{"formula": "sp²-bonded a-BN", "case": "one Ne atom, at one cell's bottleneck, in a ring of 6 B and 6 N atoms, centred 1.88 Å from the nearest atom of the undisturbed glass, closest contact Ne to B 2.17 Å", "xc": "r2SCAN+rVV10", "remark": "not checked against measurements; the glass is a bond-switching model; counted from a lower form of the glass", "overall diffusion barrier along the optimal minimum-energy path (MEP) through the glass, referenced to the lowest-energy site [eV]": 3.15}
{"formula": "gaseous Si2F6", "case": "name: hexafluorodisilane", "xc": "r2SCAN-D4//ωB97X-D3(BJ)", "adiabatic ionization energy [eV]": 11.16}
{"formula": "Cl substituting for Al at the coincidence interface of NiAl(110) with bcc Ta(110)", "case": "one solute atom per 0.70 nm², matched at 2:3 surface cells, rotated by 0°, Ta strained by 0.1% and 0.1%", "xc": "r²SCAN", "remark": "this method missed its lab check; an idealized interface, with no sites tried inside the Ta; the conductor would break within itself first", "Δ(2γ_int) per solute atom in the Rice-Wang model, solute on the NiAl fracture surface (negative = embrittling) [eV]": -2.17, "change in Griffith work of interfacial separation due to the solute, per unit area, solute on the NiAl free surface after cleavage [J/m2]": -0.50}
{"formula": "step in which adsorbed CH3C(O)CHC(CH2)O and adsorbed O react to give adsorbed CH2C(O)CHC(CH2)O and adsorbed OH on Ru(10-11)", "xc": "harmonic transition-state theory on optB88-vdW//rev-vdW-DF2", "remark": "the same calculation in rev-vdW-DF2 missed its lab check on barriers", "log10(kf/s⁻¹) at 200 °C, per site at unit coverages": 2.1, "log10(kf/s⁻¹) at 300 °C, per site at unit coverages": 3.9, "log10(kf/s⁻¹) at 400 °C, per site at unit coverages": 5.3, "lg(k_rev/s⁻¹) at 300 °C, site-normalised, unit coverages": 5.2}
{"formula": "amorphous SiO2 with a surface OH density of 4.1 nm⁻²", "case": "surface O atom (bonded to Si, and to Al of the adsorbate; 0.6 Å below the adsorbate-free surface's top heavy atom; one of 2 alike) beside the adsorbed product of the step O-H* + O-AlMeCl* → (O)2AlCl* + CH4 (earlier: AlMe2Cl monomer binds at O-H and loses Me as CH4), coverage 0.69 per nm²", "xc": "PBEsol ΔSCF on r2SCAN+rVV10 geometries", "remark": "its lab check passed, but had no case like this; one small patch, and a learned potential made the glass; the surface is metastable, as it has a lower form; the product may have lower forms", "oxygen 1s ionisation energy referred to the adsorbate-free surface's vacuum level after calibration against a single measured line [eV]": 537.13, "O 1s binding energy shift relative to the substrate peak [eV]": -1.03}
{"formula": "SiH3(NMe2) adsorbed on Si(110), with one H on each top Si atom", "case": "coverage 0.80 per nm², intact", "xc": "r2SCAN+rVV10", "shortest intermolecular-type (nonbonded) H···H distance, adsorbed species to surface [angstrom]": 2.27, "largest Si-N bond length change upon adsorption [angstrom]": 0.011}
{"formula": "C dopant at the coincidence-site-lattice interface between Cu(111) and two stacked graphene sheets", "case": "one solute atom per 0.66 nm², matched at 12:13 surface cells, rotated by 16.1°, graphene strained by -1.5% and -1.5%", "xc": "RPBE+D4", "remark": "the same calculation in r2SCAN missed its lab check; an idealized interface, with no sites tried inside the graphene", "Rice-Wang embrittlement energy per solute atom, signed negative for embrittlers and positive for cohesion enhancers, solute ending up on the Cu fracture surface [eV]": 0.02}
{"formula": "InGaZnO4 (amorphous, quench rate = 270 K/ps)", "case": "In atom (bonded to 6 O; 2.65 Å from the defect) at interstitial H (charge +1; as a hydroxyl; nearest metals Zn at 2.6 Å, In at 2.6 Å, In at 2.7 Å, Ga at 3.4 Å and Ga at 3.4 Å)", "xc": "LAK on r2SCAN geometries", "remark": "such values missed their lab check, which had only other elements; a learned potential made the glass; the sign means little, as η is near 1", "C_Q (e²qQ/h) of ¹¹⁵In [MHz]": -145}
{"formula": "NH/CoSi2(111) adlayer system with Si termination", "case": "1.12 nm² cell", "xc": "rev-vdW-DF2", "work function at a coverage of 0.9 per nm² [eV]": 4.85, "mean Bader partial charge summed over each adsorbate, at 0.9 adsorbates per square nanometer [e]": -1.28}
{"formula": "amorphous In-Ga-O with In:Ga = 1:1", "case": "Ga atom (with a share of the trapped electrons; neighbours O at 1.86, 1.88 and 2.01 Å; nearest metal In at 2.70 Å; 1.6 Å from the defect) at an O vacancy (charge 0; the missing O was bonded to 1 In and 2 Ga; nearest metals Ga at 1.6 Å, In at 1.6 Å, Ga at 2.7 Å, Ga at 3.0 Å and In at 3.2 Å)", "xc": "r²SCAN", "remark": "such values missed their lab check; a learned potential made the glass", "quadrupole interaction constant C_Q of the ⁷¹Ga nucleus [MHz]": -21.3, "quadrupolar asymmetry": 0.84}
{"formula": "H-covered Si(110)", "case": "reaction H* + H* → H2(g) (recombinative desorption) at two bonded surface atoms (Si-H and Ge-H), 1.25 nm² cell", "xc": "transition-state theory on r2SCAN+rVV10", "remark": "this method missed its lab check on barriers; a higher saddle may lie on the way; other bonds change too; the surface rearranged as it relaxed", "lg(k/s⁻¹) at 400 °C": -4.0, "lg(k/s⁻¹) at 600 °C": 0.0, "lg(k/s⁻¹) at 800 °C": 2.6, "lg(k/s⁻¹) at 1000 °C": 4.4}
{"formula": "Si2H6 adsorbed on the clean Cu(111) surface", "case": "coverage 1.14 per nm², reacted: split into 2 × SiH3 (on Cu), 1 Si-Si bond opened", "xc": "rev-vdW-DF2", "remark": "the same calculation in r2SCAN+rVV10 missed its lab check; other products may be lower", "ΔE_ads, reactive, from the gas phase (exothermic < 0) [eV]": -1.22}
{"formula": "oxygen vacancy in amorphous mixed Ga–Zn oxide, metal ratio Ga:Zn = 2:1", "xc": "DD-PBE0", "remark": "a learned potential made the glass; may be too deep; leaves out levels buried in the valence band", "standard deviation over sites of the occupied Kohn-Sham defect level, charge 0 [eV]": 0.39}
{"formula": "reaction Co(acac)3(g) + 2 Si2Cl6(g) + 3/2 H2(g) → CoSi(s) + 3 SiCl4(g) + 6 C2H4(g) + 3 CO2(g)", "case": "acac: acetylacetonate", "xc": "ωB97M-V with measured sublimation enthalpies and rev-vdW-DF2's formation energy of the solid", "remark": "this method missed its lab check", "ΔrH(298 K) [eV]": 1.41}
{"formula": "gas-phase dissociation BCl2(AsH3)⁻ → BCl(AsH3)⁻ (rearranged) + Cl", "xc": "ωB97M-V//ωB97X-D3(BJ)", "remark": "not checked against measurements", "energy of dissociation at 0 K [eV]": 1.97}
{"formula": "amorphous In-Ga-Zn oxide (In:Ga:Zn = 2:1:1)", "case": "O atom (of those within 4 Å) whose 1s level changes most at an O vacancy (charge 0)", "xc": "HSE06 on r2SCAN geometries", "remark": "such values missed their lab check; a learned potential made the glass; some sites may ionize in a larger cell; some sites include a lasting rearrangement of the glass", "unsigned ¹⁷O QCC (C_Q), avg. of 27 sites [MHz]": 3.47, "minimum magnitude of the ¹⁷O quadrupolar coupling constant C_Q over 27 sites [MHz]": 1.81, "maximum magnitude of the ¹⁷O quadrupolar coupling constant C_Q over 27 sites [MHz]": 6.22, "spread (1 s.d.) in the absolute value of the nuclear quadrupole coupling constant C_Q of ¹⁷O among 27 sites [MHz]": 1.32, "average absolute ¹⁷O quadrupole coupling constant C_Q for the 4 sites where O is bonded to 2 In and 1 Ga [MHz]": 4.16, "size of the quadrupole coupling C_Q of ¹⁷O (mean over the 5 sites where it's bonded to 2 In, 1 Ga and 1 Zn) [MHz]": 2.95}
{"formula": "wurtzite-structure GaN with 25% of its cation sites occupied by Sc", "case": "(0001) film at 0% biaxial strain, one quasi-random Ga36Sc12N48 cell", "xc": "DFT-LDA", "remark": "the same calculation in r2SCAN+rVV10 missed its lab check", "optical dielectric constant normal to the c-axis": 6.04, "ε∞ parallel to c": 6.23}
{"formula": "amorphous indium gallium zinc oxide with an atomic ratio of In:Ga:Zn = 3:1:1", "case": "O atom (bonded to 2 In and 2 Zn; 3.41 Å from the defect) at an O vacancy (charge 0; the missing O was bonded to 3 In and 1 Ga; nearest metals In at 1.7 Å, Ga at 1.7 Å, In at 2.6 Å, In at 2.8 Å and In at 3.5 Å)", "xc": "r²SCAN", "remark": "not checked against measurements; a learned potential made the glass; with the core hole its sign may differ", "O 1s binding energy shift without final-state effects, relative to the O average in the defect-free film [eV]": 0.07, "initial-state O 1s core-level binding energy shift relative to the same atom in the defect-free structure [eV]": -0.07}
{"formula": "Bi2Te3-type indium(III) telluride", "case": "r2SCAN structure", "xc": "LAK + Boltzmann transport with a constant mean free path", "remark": "the same calculation in r2SCAN missed its lab check; without dispersion, so weakly bound layers or chains may lie too far apart; so anisotropic that a polycrystal's value can lie far from the mean", "ordinary Hall coefficient R0 at 295 K in a weak field parallel to a (negative for electron-like carriers) [×10⁻¹⁰ m³/C]": -2.32, "ordinary Hall coefficient R0 in the low-field limit (T = 295 K, H ∥ c, negative for electrons) [×10⁻¹⁰ m³/C]": -25.3, "orientationally averaged weak-field ordinary Hall coefficient at 295 K [×10⁻¹⁰ m³/C]": -9.99}
{"formula": "gaseous MoCl5(CO)", "xc": "PBE0-D3(BJ)", "dipole moment μ [D]": 0.36, "ε_HOMO [eV]": -7.69, "computed HOMO-LUMO energy gap [eV]": 2.56, "zero-point energy (ZPE) [kJ mol⁻¹]": 38.2, "absolute entropy at 298 K (standard state) [J/(mol K)]": 452, "harmonic ν̃ of the most intense IR band [cm⁻¹]": 377}
{"formula": "hydroxylated monoclinic HfO2(-111) surface (2.3 terminal OH/nm², 2.3 bridging OH/nm²)", "case": "C atom (bonded to 2 H and 2 C; one of 2 alike) of intact adsorbed BuNH2, coverage 0.76 per nm²", "xc": "r2SCAN on r2SCAN+rVV10 geometries", "ground-state partial charge on C from Bader analysis [e]": 0.06, "Bader atomic charge q(C) in the core-hole final state, hole charge counted [e]": -1.07, "gain in QTAIM electron population of the adsorbate due to the core hole (exaggerates the charge transfer)": 0.08, "initial-state C 1s CLS range over like atoms (max − min) [eV]": 0.16}
{"formula": "atomic P on the stepped Mo(321) surface", "case": "1.8 P atoms/nm², most stable site", "xc": "rev-vdW-DF2", "wavenumber ν̃ of the lowest of three localised phosphorus vibrations in a static lattice [cm⁻¹]": 149, "median of the three phosphorus vibration frequencies in the rigid-lattice approximation [cm⁻¹]": 251, "P vibrational frequency (highest of three modes, frozen lattice) [cm⁻¹]": 290}
{"formula": "bond scission in adsorbed SiHF2 yielding SiF2* + H* on the Ni/Si termination of NiSi(010) (Miller indices for b < a < c)", "xc": "harmonic transition-state theory on rev-vdW-DF2", "remark": "this method missed its lab check on barriers", "log10 kf(200 °C) in s⁻¹": 11.1, "log10 kf(300 °C) in s⁻¹": 11.5, "log10 kf(400 °C) in s⁻¹": 11.8, "lg(k_rev/s⁻¹) at 300 °C, site-normalised, unit coverages": 8.0}
{"formula": "bare W(110) versus amorphous SiO2 with 4.1 OH per nm²", "case": "initial uptake of HfCl4 after the inhibitor 1,3-dimethylimidazol-2-ylidene (100 Pa; a full layer wherever it stays), precursor at 10 Pa", "xc": "transition-state theory on r2SCAN+rVV10 (no better than guessing on published processes)", "remark": "this method missed its lab check on sticking probabilities; first steps on ideal surfaces, not a film's selectivity; one patch of a glass that a learned potential made; the limits are for a further step that takes 1 s or no time; the slab has a lower form; this approach missed its lab check on selectivity; uptake on SiO2 may be too high; uptake on W(110) is rough", "lower limit of log_10[R_uptake(W(110))/R_uptake(SiO2)] at 150 °C": -12.0, "lower limit of log_10[R_uptake(W(110))/R_uptake(SiO2)] at 250 °C": -13.1, "lower limit of log_10[R_uptake(W(110))/R_uptake(SiO2)] at 350 °C": -13.8, "upper limit of log10(R_W(110)/R_SiO2) for uptake at 150 °C": -3.4, "upper limit of log10(R_W(110)/R_SiO2) for uptake at 250 °C": -3.6, "upper limit of log10(R_W(110)/R_SiO2) for uptake at 350 °C": -3.7}
{"formula": "gas-phase dissociative electron attachment e⁻ + SnMeF → SnMe⁻ + F", "xc": "CCSD(T)//ωB97X-D3(BJ)", "remark": "not checked against measurements", "reaction threshold energy from thermochemistry at 0 K [eV]": 4.18}
{"formula": "gaseous Hf(NEtMe)2", "case": "name: bis(ethylmethylamido)hafnium", "xc": "ωB97M-V//ωB97X-D3(BJ)", "remark": "more diffuse functions might bind the anion more", "proportion of Hf 5d character in the extra electron's orbital in the optimised anion structure [%]": 93, "fraction of the excess-electron orbital not spanned by the occupied free-atom shells at the anion equilibrium geometry [%]": 5, "r_rms of the extra electron's orbital in the relaxed anion [angstrom]": 1.8}
{"formula": "gas-phase electron–MoHF3 collision process yielding the MoF3⁺ fragment ion, a neutral H atom and 2 free electrons", "xc": "CCSD(T)//ωB97X-D3(BJ)", "remark": "not checked against measurements", "reaction threshold energy from thermochemistry at 0 K [eV]": 11.99}
{"formula": "the aqueous cleavage of the Si-N bond of Si(OSiH3)2(NH2)-NHSiH3 (a cluster model of silicon oxynitride) by F⁻", "case": "3 further explicit waters, etchant at 1 mol/L, associative path", "xc": "ωB97M-V/C-PCM//B3LYP-D4", "remark": "this method missed its lab check; ωB97M-V's Si-N barriers are far below those from measured etch rates", "effective activation Gibbs energy at 25 °C (maximum rise above the lowest preceding minimum, reactants included) [kJ mol⁻¹]": 86.6, "base-10 logarithm of the per-bond Eyring rate in s⁻¹ at 25 °C and an etchant concentration of 1 mol L⁻¹": -2.4}
{"formula": "product complex of the gas-phase protolysis Ru(EtCp)(dmpd) + N2H4 → Ru(NH2NH)(dmpd) + EtCpH", "case": "singlet; EtCpH: 1-ethylcyclopentadiene, dmpd: 2,4-dimethylpentadienyl", "xc": "ωB97M-V//ωB97X-D3(BJ)", "remark": "not checked against measurements", "relative enthalpy ΔH at 298 K (isolated reactants taken as zero) [kJ mol⁻¹]": 97.7}
{"formula": "bare W(110) versus amorphous Si3N4 with 4.3 NH2 and 4.3 NH per nm²", "case": "initial uptake of MoCl5 after the inhibitor acetic acid (100 Pa; a full layer wherever it stays), precursor at 10 Pa", "xc": "transition-state theory on r2SCAN+rVV10 (no better than guessing on published processes)", "remark": "this method missed its lab check on sticking probabilities; first steps on ideal surfaces, not a film's selectivity; one patch of a glass that a learned potential made; the slab has a lower form; this approach missed its lab check on selectivity; uptake on Si3N4 is rough; uptake on W(110) may be too low", "base-10 logarithm of the uptake rate on W(110) relative to Si3N4 at 400 °C": -11.3}
{"formula": "gaseous MgO", "case": "name: magnesium monoxide", "xc": "B2GP-PLYP-D3(BJ)//ωB97X-D3(BJ)", "remark": "not checked against measurements", "IE_v [eV]": 7.70, "adiabatic ionization energy [eV]": 7.68, "adiabatic electron affinity (AEA) [eV]": 1.37, "vertical detachment energy of the anion [eV]": 1.39}
{"formula": "gas-phase dissociative ionization e⁻ + AlH2(NEtMe2) → AlH(NEtMe2) + H⁺ + 2 e⁻", "xc": "ωB97M-V//ωB97X-D3(BJ)", "remark": "not checked against measurements", "reaction threshold energy from thermochemistry at 0 K [eV]": 15.80}